First-principles data

r2SCAN+rVV10 predicts that the reaction [C6H5N]H* + Y(MeCp)3 → [C6H5N]Y(MeCp)2* + MeCpH (Y(MeCp)3 = tris(methylcyclopentadienyl)yttrium) at a full inhibitor layer of aniline (bound by aniline + OH* → C6H6N* + H2O; 4.2 per nm²), less one molecule per cell, on amorphous HfO2 surface bearing 6.7 OH groups per nm² (1.19 nm² surface unit cell) (remark: an unconfirmed saddle; one patch of a glass that a learned potential made) has a Bader charge of the reacting N atom at the transition state of -1.41 e, a Bader charge of the reacting H atom at the transition state of 0.24 e, a Bader charge of the reacting Y atom at the transition state of 2.00 e and a Bader charge of the reacting C atom at the transition state of -0.22 e.
transition-state theory on r2SCAN+rVV10 predicts that the reaction Ru(tmm)(CO)3 → Ru(tmm)(CO)2* + CO* (Ru(tmm)(CO)3 = tricarbonyl(trimethylenemethane)ruthenium) at a full inhibitor layer of FC6H4NH2 (bound by FC6H4NH2 → C6H5NF* + ½ H2; 2.5 per nm²) on clean Ru(0001) (1.57 nm² supercell, gas pressure 10 Pa) (remark: not checked against measurements; from a constrained structure, not a true saddle; the inhibitors move aside, over an unknown barrier; the top may be a constrained point on the way into the layer; with estimated vibrations) has a log10 of the net rate per site in s⁻¹ at 150 °C, ignoring competing reactions of -17.1, a log10 of the net rate per site in s⁻¹ at 250 °C, ignoring competing reactions of -14.2 and a log10 of the net rate per site in s⁻¹ at 350 °C, ignoring competing reactions of -12.1.
rev-vdW-DF2//r2SCAN+rVV10 predicts that the reaction MoOCl4 → MoCl4* + O* (in which further bonds part too) on F/TiN(111) (1 ML, adsorbed at the next-layer N sites) (0.93 nm² surface unit cell) (remark: not checked against measurements; other bonds change too; the path was followed in a higher electronic state) has a reaction energy with the products still adsorbed and the surface annealed, referenced to the separated reactants of -1.72 eV.
transition-state theory on HSE06-D3(BJ)//r2SCAN+rVV10 predicts that the reaction C-H* + RuO4 → C-(RuO4·H)* on SiO2(101) (α-cristobalite, OCH3 coverage 4.9 nm⁻²) (1.63 nm² supercell, gas pressure 10 Pa) (remark: r2SCAN+rVV10 missed its lab check on sticking probabilities; its electronic state is in doubt) has an activation energy for reaction out of the adsorbed state from the Arrhenius equation at 250 °C of 0.80 eV, a log10(k/s⁻¹) from the adsorbed state at 250 °C of 3.3, a lg(k_rev/s⁻¹), T = 250 °C of -13.2 and a base-10 logarithm of the reactive sticking coefficient, 250 °C of -8.4.
rev-vdW-DF2//r2SCAN+rVV10 predicts that MoO2Cl2 adsorbed on a full inhibitor layer of aniline (bound by aniline + OH* → C6H6N* + H2O; 3.6 per nm²), less one molecule per cell, on wurtzite-type CoO(0001) surface with a bridging OH coverage of 5.7 nm⁻² (model of the native oxide of Co) (1.40 nm² surface unit cell) (remark: not checked against measurements; includes a rearrangement of the surface; this method nearly closes the oxide's gap) has an energy change on adsorption of the intact molecule (negative if bound) of -2.00 eV.
RPBE//r2SCAN+rVV10 predicts that the reaction CoCp(CO)2 → C7H4CoO2* + H* (by C-H scission; CoCp(CO)2 = dicarbonyl(cyclopentadienyl)cobalt) on clean Cu(111) (0.88 nm² surface unit cell) (remark: not checked against measurements) has a final-state energy with products adsorbed, relative to reactants at infinite separation of 1.25 eV.
r2SCAN+rVV10 gives the reaction O-H* + MoCl5 → O-MoCl4* + HCl on Si0.5Ge0.5(100) with OH on each dimer's Si and H on its Ge, on alternate sides of the row (1.22 nm² surface unit cell) (remark: one random arrangement of the alloy) a newly formed Mo-O bond length in the product of 1.79 Å.
transition-state theory on optB88-vdW//r2SCAN+rVV10 predicts that the reaction Ru(dmbd)(CO)3 → RuC9H10O3* (in which the surface's O-H bond parts; Ru(dmbd)(CO)3 = tricarbonyl(2,3-dimethylbutadiene)ruthenium) on (0001) facet of hexagonal La2O3 bearing 10.0 hydroxyl (OH) groups per square nanometer (1.20 nm² supercell, gas pressure 10 Pa) (remark: r2SCAN+rVV10 missed its lab check on sticking probabilities; the slab has a lower form; the surface has many forms, and lower ones may exist) has an activation energy for reaction out of the adsorbed state from the Arrhenius equation at 250 °C of 0.55 eV, a log10(k/s⁻¹) from the adsorbed state at 250 °C of 6.2, a lg(k_rev/s⁻¹), T = 250 °C of 5.6 and a log10(r_fwd / s⁻¹) per site at 250 °C, reverse reaction neglected of 0.1.